DFT results

HISS gives neutral antisite silicon on the germanium sublattice (site 5 of 5) in Si₈Ge₅Sn₃ (P3m1) (cell size N_atoms = 64) a computed HOMO-LUMO energy gap ΔE_HL of 0.174 eV.
RS-DDH predicts that a rubidium dopant on a barium site in Ba₃NiO₄ (R3̄c) (substituted fraction x = 1/12) has a computed HOMO-LUMO energy gap ΔE_HL of 1.080 eV, a total magnetic moment per cell of 9 μB and a maximum local spin moment of 1.817 μB.
DD-RSH-CAM predicts that a neutral P vacancy in Rb3LuP2O8 (P-3m1) (42-atom cell) has a computed HOMO-LUMO energy gap ΔE_HL of 4.562 eV, a total magnetic moment per cell of 1 μB and a maximum local spin moment of 0.851 μB.
DFT (PBEsol) gives Ga3Al2BAs6 (P3m1) a computed HOMO-LUMO energy gap ΔE_HL of 0.038 eV.
hybrid DFT (HSE06) gives a carbon dopant on a silicon site (site 5 of 7) in Sn₄Ge₅Si₇ (P3m1) (substituted fraction x = 1/21) a computed HOMO-LUMO energy gap ΔE_HL of 0.074 eV.
DFT (PBEsol) predicts that Pb3Sn2S4Se (C2) has a computed HOMO-LUMO energy gap ΔE_HL of 0.021 eV.
vdW-DF-cx+U+SOC gives a neutral missing tungsten atom (4-fold site) in KNdW₂O₈ (potassium neodymium tungstate) (C2/m) (cell size N_atoms = 24) a computed HOMO-LUMO energy gap ΔE_HL of 1.394 eV.
revTPSS gives a rhenium dopant on a silicon site in β-molybdenum disilicide (substituted fraction x = 1/18) a computed HOMO-LUMO energy gap ΔE_HL of 0.000 eV.
vdW-DF3-opt2 gives a carbon dopant on a nitrogen site in Ta₃Zn₂N (P4₁32) (substituted fraction x = 1/4) a computed HOMO-LUMO energy gap ΔE_HL of 0.000 eV.
hybrid DFT (HSE06) predicts that a sulfur dopant on an antimony site (site 3 of 3) in InAl₅As₃Sb₃ (P3m1) (substituted fraction x = 1/9) has a computed HOMO-LUMO energy gap ΔE_HL of 0.000 eV.
DFT (r2SCAN) predicts that a neutral missing phosphorus atom (site 4 of 5) in Ga₃Al₅P₅As₃ (Cm) (cell size N_atoms = 32) has a computed HOMO-LUMO energy gap ΔE_HL of 0.000 eV.
hybrid DFT (HSE06) gives a titanium dopant on a zinc site (site 2 of 2) in α-zinc orthovanadate (substituted fraction x = 1/6) a computed HOMO-LUMO energy gap ΔE_HL of 1.897 eV, a total magnetic moment per cell of 2 μB and a maximum local spin moment of 0.750 μB.
SCAN+rVV10 gives Rh substituting for Ga in TlSe-type InGaTe2 (I4/mcm) (1 in 8) a computed HOMO-LUMO energy gap ΔE_HL of 0.000 eV.
hybrid DFT (HSE06) gives an iron dopant on a manganese site in MnCr₂SnO₆ (R3) (substituted fraction x = 1/4) a computed HOMO-LUMO energy gap ΔE_HL of 2.264 eV, a total magnetic moment per cell of 5 μB and a maximum local spin moment of 4.547 μB.
HISS predicts that a chlorine dopant on a fluorine site (site 2 of 6) in BaRh₂F₁₂ (P1̄) (substituted fraction x = 1/24) has a computed HOMO-LUMO energy gap ΔE_HL of 1.825 eV, a total magnetic moment per cell of 8 μB and a maximum local spin moment of 1.235 μB.
MN12-SX predicts that a strontium dopant on a ruthenium site in C54 RuAl₂ (substituted fraction x = 1/8) has a computed HOMO-LUMO energy gap ΔE_HL of 0.000 eV and a maximum local spin moment of 0.001 μB.
OFR2 gives In5AsSb4 (Cm) a computed HOMO-LUMO energy gap ΔE_HL of 0.000 eV.
DFT-LDA predicts that neutral antisite aluminum on the antimony sublattice in Ga₂Al₂P₃Sb (P3m1) (cell size N_atoms = 32) has a computed HOMO-LUMO energy gap ΔE_HL of 0.000 eV.
vdW-DF2 predicts that a neutral C interstitial in Ti4SnTe8 (R-3m) (26-atom cell) has a computed HOMO-LUMO energy gap ΔE_HL of 0.000 eV.
DFT (PBEsol) gives a 2D sheet of ZrTe (zirconium monotelluride) a computed HOMO-LUMO energy gap ΔE_HL of 0.000 eV.
GAM predicts that Ba₃SiO (Imma) has a computed HOMO-LUMO energy gap ΔE_HL of 0.043 eV.
r²SCAN+rVV10 gives ZrAuGa (Pnma) a computed HOMO-LUMO energy gap ΔE_HL of 0.000 eV.
PBEsol0 gives a neutral missing cadmium atom (site 2 of 3) in Cd₃Hg₃SeTe₅ (P3m1) (cell size N_atoms = 36) (remark: doubtful: the moment doesn't fit the electron count, so bands are partly filled on this k-mesh) a computed HOMO-LUMO energy gap ΔE_HL of 0.000 eV, a total magnetic moment per cell of 0.500 μB and a maximum local spin moment of 0.072 μB.
DFT (PBEsol) gives a phosphorus dopant on a germanium site in SnGeSi₆ (Pmm2) (substituted fraction x = 1/4) a computed HOMO-LUMO energy gap ΔE_HL of 0.000 eV.